Calculated properties

initially bare bixbyite-type In₂O₃(111) after O → 2 F exchange at 5.1 O sites per nm², in-plane supercell area: 1.78 nm2; r²SCAN+rVV10 (remark: a rebuilt layer, which a real surface needn't reach; from a provisional projection); mean F-In ICOHP for added fluorine bonded to 2 In -3.34 eV; ICOBI_avg (F–In) for added F with 2 F–In bonds 0.33
germanium, Ca interstitial migration, path: the lowest for long-range travel, charge +2; DFT-r2SCAN (remark: this method missed its lab check); volume of migration, defined as +∂Em/∂p 6.0 Å^3; dE_m/dε for in-plane biaxial strain, (001) plane (ε > 0 in tension) -35 meV/%; lower limit over orientations of the slope of hopping barrier versus tensile strain, uniaxial loading along [110] -66 meV/%; maximum strain derivative of the migration barrier over orientations, uniaxial stress along [110] (tensile strain positive) 31 meV/%
gaseous Hf(OMe)4(OH2)⁺, doublet, cation of: aquatetramethoxohafnium; ωB97X-D3(BJ); zero-point vibrational energy 5.131 eV
boron nitride (F4̄3m, #216), (111) nanotwin three interplanar spacings thick, two interfaces together, periodic repeat of 50 Å; DFT-r2SCAN (remark: not checked against measurements); calculated reference band gap, defect-free bulk 4.996 eV
EtSH adsorbed on W(110), with half a layer of O in threefold hollows (2×1), coverage 0.88 per nm², intact; rev-vdW-DF2 (remark: not checked against measurements; at best metastable, as a reacted form is lower in r2SCAN+rVV10); Ead (negative values indicate attraction to the surface) -1.10 eV
gas-phase silylation MoH2Cp2 + SiH2Cl2 → MoH(SiHCl2)Cp2 + H2; ωB97M-V//ωB97X-D3(BJ) (remark: not checked against measurements); heat of reaction ΔH at 298 K -69.0 kJ/mol; ΔGr at 1 bar and 100 °C -49.7 kJ/mol; ΔGr at 1 bar and 200 °C -44.4 kJ/mol; ΔGr at 1 bar and 300 °C -39.3 kJ/mol; ΔGr at 1 bar and 400 °C -34.4 kJ/mol
amorphous InGaZnO4 of low density (5.53 g/cm³), O atom (of a hydroxyl; neighbours In at 2.10 Å (which has 5 O), In at 2.10 Å (6 O); H at 0.990 Å; 0.99 Å from the defect) at interstitial H (charge +1; as a hydroxyl; nearest metals Ga at 2.5 Å, In at 2.7 Å, In at 2.7 Å, In at 2.8 Å and Zn at 3.1 Å); HSE06 on r²SCAN geometries (remark: such values missed their lab check; a learned potential made the glass; the sign means little, as η is near 1); ¹⁷O C_Q 6.29 MHz; quadrupolar asymmetry 0.80
free-standing graphene sheet with a six-atom vacancy (one ring), N substituted at its 6 edge sites and one CO molecule on top; rev-vdW-DF2 on r²SCAN+rVV10 geometries (remark: r2SCAN+rVV10 missed its lab check on the few such cases measured; partly strain, at r2SCAN+rVV10's lattice constant); energy at the top of the permeation barrier, measured from the gas-phase level 0.282 eV; energy difference between the permeation transition state and the physisorbed state 0.48 eV
the gas-phase dissociative ionization e⁻ + IrBr → Ir + Br⁺ + 2 e⁻; ωB97M-V//ωB97X-D3(BJ) (remark: not checked against measurements; includes a large, rough spin-orbit shift); thermochemical onset at 0 K 14.76 eV
amorphous In-Zn-O with In:Zn = 5:1, O atom (bonded to 4 In at 2.15 to 2.26 Å), defect-free, melt-quenched sample 2; LAK on r²SCAN geometries (remark: such values missed their lab check; a learned potential made the glass; the sign means little, as η is near 1); ¹⁷O C_Q -1.67 MHz
the transition state of the gas-phase reaction Ti(N(CH3)2)4 + SiH(NH2)3 → TiH(N(CH3)2)3 + Si(NH2)3(N(CH3)2), singlet path; second reactant: a molecular model of a hydride on nitride; surface modeled: silicon nitride; ωB97X-D3(BJ); absolute frequency of the imaginary mode 139 cm^-1; Hirshfeld charge of the first reactant fragment 0.05 e
N on O's site in amorphous In-Ga-Zn oxide (In:Ga:Zn = 2:1:1), at an O site originally bonded to In at 2.10 Å, In at 2.17 Å, In at 2.19 Å, In at 2.38 Å, Fermi level at the conduction band minimum, against ½N2 and ½O2; HSE06 (relaxed in HSE06) (remark: a learned potential made the glass; not checked against measurements, and a related check on crystals missed; one site in one model); energy of formation for charge state 0 4.70 eV; energy of formation for charge state -1 3.56 eV
gas-phase dissociation AlH3(py) → AlH3 + pyridine, py: pyridine; r²SCAN-D4//ωB97X-D3(BJ) (remark: not checked against measurements); 0 K bond dissociation energy 1.32 eV
a-WO₃ with 4.1 OH/nm² (W native oxide model), reaction O-H* + Ru(tmm)(CO)3 → O-Ru(CO)3(tmm·H)* (Ru(tmm)(CO)3 = tricarbonyl(trimethylenemethane)ruthenium) at a full inhibitor layer of acetic acid (bound by AcOH + OH* → C2H3O2* + H2O; 3.4 per nm²), less one molecule per cell,, 1.46 nm² periodic slab model; r²SCAN+rVV10 (remark: not checked against measurements; one patch of a glass that a learned potential made); reaction energy before product desorption, relative to the separated reactants -0.81 eV
near-interface Si dangling bond with three Si back-bonds at HfSiO₄/Si(001), 0.6 Å above the lower Si(001)/HfSiO₄ interface, in the Si, interface 2; DFT-HSE06 (remark: one site in one model); total spin moment in charge state +1 0.00 μB; shortest bond length of the Si atom, to Si, charge state +1 2.291 Å; intrinsic atomic orbital (IAO) partial charge of Si in charge state +1 0.22 e
Ca-substituted polar orthorhombic ZrO₂ with Ca on 3.12% of cation sites and 1.56% of the O sites vacant to compensate it, ε_biax = -1%, (111) film, one Zr₃₁CaO₆₃ SQS, monodomain, axes: 1 long, 3 along P (P = 0 in fluorite); DFT-PBEsol (remark: not checked against measurements); d33,eff of a clamped film along the film normal -3.09 pm/V
single gas-phase pair of neutral Cu and Ag atoms, lowest electronic state obtained, classical binary collision, repulsive part of the potential only, silver on copper at rest, incident energy in the lab frame; scalar-relativistic r²SCAN (remark: not checked against measurements); nuclear stopping cross-section εn at an incident energy of 270 eV 533 eV Å²; nuclear stopping cross-section εn at an incident energy of 809 eV 1010 eV Å²; nuclear stopping cross-section εn at an incident energy of 2697 eV 1820 eV Å²; nuclear stopping cross-section εn at an incident energy of 8092 eV 2970 eV Å²
*SiClI₃ → *SiClI₂ + *I on the Ni/Si-terminated NiSi(111) facet; optB88-vdW//rev-vdW-DF2 (remark: not checked against measurements); ΔEr (each adsorbed species calculated separately) -1.78 eV
the reaction IrCl(CO)2* → Ir(CO)2* + Cl* on Ir(111); r²SCAN+rVV10//rev-vdW-DF2 (remark: the same calculation in rev-vdW-DF2 missed its lab check); ETS − EIS, with the adsorbed reactant as initial state 0.38 eV
gaseous W(CO)(PH3)⁺, sextet, cation of: carbonyl(phosphine)tungsten; ωB97M-V//ωB97X-D3(BJ) (remark: the doublet is spin-contaminated, so the true gap may differ much); sextet-to-doublet electronic energy change 0.80 eV
zircon-type hafnium(IV) silicate, vacant Hf site, total magnetic moment 1 μB for q = -1 and 0 μB for q = -2; HISS (remark: one charge is never the lowest (negative U); such values missed their lab check); Franck–Condon relaxation energy in charge state -1 after a vertical transition from charge state -2 1.59 eV; electron–phonon coupling strength (Huang–Rhys factor) in charge state -1, from the geometry of charge state -2 38; effective phonon energy at charge -1, -1/-2 configuration coordinate 37 meV; Franck–Condon relaxation energy in charge state -2 after a vertical transition from charge state -1 1.69 eV; electron–phonon coupling strength (Huang–Rhys factor) in charge state -2, from the geometry of charge state -1 35; effective phonon energy at charge -2, -1/-2 configuration coordinate 44 meV
hydroxylated wurtzite ZnO(0001), with 5.6 bridging OH per nm², C atom (in C2H5O; bonded to 2 H, O and C) of reacted EtOH (split into C2H5O (on Zn) and H (on O)), coverage 0.92 per nm²; HSE06 ΔSCF on r²SCAN+rVV10 geometries (remark: the slab has an unscreened polarization field; the slab's own field lowers the top's lines by roughly 0.2 eV against the substrate's; other products may be lower); C 1s core-level binding energy (CLBE, from the surface's pre-adsorption vacuum level, aligned to one measured peak) 289.49 eV
W substituting for Al at the Σ3 (112)[1-10] symmetric tilt grain boundary in CsCl-type RuAl, 2.29 solute atoms per nm²; DFT-r2SCAN; closest W-Ru approach 2.55 Å; closest W-Al approach 3.01 Å; Bader charge of the W solute 0.85 e; increase in normal expansion over the pure, solute-free grain boundary 0.06 Å
CH₃CH₂CH adsorbate on the Si termination of HfSi(210) (axis convention b < c < a); rev-vdW-DF2 (remark: this method missed its lab check); formation energy with CH₄(g) and H₂(g) as reference states 1.51 eV
rhombohedral YOF (R-3m), B on F's site; r²SCAN with HSE06 band edges (remark: a charge may not be stable; an unsure finite-size correction; the carriers may be the host's own; the host's gap may be too narrow); trap level Et − Ev (-3/-4) 6.34 eV; trap depth Ec − Et (-3/-4) 0.29 eV
gaseous Si(NHiPr)(NMe2)3; PBE0-D3(BJ); closest Si-N separation between the central atom and its ligands 1.715 Å; r_max(Si–N), central atom to ligand 1.720 Å; intrinsic atomic orbital partial charge on the central silicon 1.49 e; QTAIM charge on the central Si 3.16 e
the reaction Ta(NH3)Br* → TaBr* + NH3* on N-terminated ε-TaN(10-11); RPBE//rev-vdW-DF2 (remark: the barrier may be too low, as DFT didn't follow the whole path; the saddle is mainly another motion than the bond's breaking); ETS − EIS, with the adsorbed reactant as initial state 0.41 eV
formation of [Ge(C₆H₄O₇)(OH)₂(H₂O)]²⁻ and 3 H₂O from [Ge(OH)₆]²⁻ and C₆H₈O₇ in aqueous solution, ligand, in any protonation state: citrate; ωB97M-V/C-PCM//B3LYP-D4 with no outer waters (remark: not checked against measurements, and ωB97M-V/SMD's mean absolute error on binding constants is 8.1 log units); log10 equilibrium constant (25 °C) 31.8
β-trisilicon tetranitride (P6₃/m, #176), Zn atom occupying a Si lattice site, charge 0, spin 1, about Cs symmetry, nucleus: N with 3 Si at 1.73 to 1.76 Å, 2.84 Å from the atom with the most spin, mean of 2 alike; DD-PBE0 on HSE06 geometries; isotropic part of the nitrogen-14 hyperfine tensor 2.55 MHz; axial part b of the ¹⁴N hyperfine interaction (A∥ = a_iso + 2b) 2.15 MHz; e²Qq/h (¹⁴N) -1.62 MHz; Voronoi spin population of the atom 0.073 electrons
gaseous [AlMe2(OiPr)]2, name: isopropoxodimethylaluminium dimer; ωB97X-D3(BJ); lowest net atomic charge on Al from Hirshfeld population analysis 0.47 e; maximum Hirshfeld partial charge among the Al atoms 0.48 e; charge per CH3 ligand (Hirshfeld) -0.22 e; Hirshfeld charge on each isopropoxo ligand -0.03 e
amorphous SiO2 with 4.1 OH per nm², reaction MoF6 → MoF5* + F* at a full inhibitor layer of (dimethylamino)trimethylsilane (bound by SiMe3(NMe2) + H* → SiC3H9* + C2H7N; 2.8 per nm²), 1.45 nm² cell, gas at 10 Pa; transition-state theory on optB88-vdW//r²SCAN+rVV10 (remark: not checked against measurements; from a constrained structure, not a true saddle; includes a rearrangement of the surface; one patch of a glass that a learned potential made; the product can fall back, so it assumes a further step that takes 1 s; the slab has a lower form; with estimated vibrations); log10 of the net rate per site in s⁻¹ at 250 °C, ignoring competing reactions -15.7; log10 of the net rate per site in s⁻¹ at 400 °C, ignoring competing reactions -14.9; log10 of the net rate per site in s⁻¹ at 550 °C, ignoring competing reactions -14.4
amorphous In-Ga-Zn-O (In:Ga:Zn = 1:3:2), In atom (bonded to 5 O; to 6 O without the defect; 2.04 Å from the defect) at an O vacancy (charge 0; the missing O was bonded to 2 In and 1 Ga; nearest metals In at 1.6 Å, Ga at 1.9 Å, In at 2.0 Å, Ga at 3.2 Å and Ga at 3.2 Å); HSE06 on r²SCAN geometries (remark: such values missed their lab check, which had only other elements; a learned potential made the glass; the sign means little, as η is near 1); quadrupole coupling constant C_Q of ¹¹⁵In 147 MHz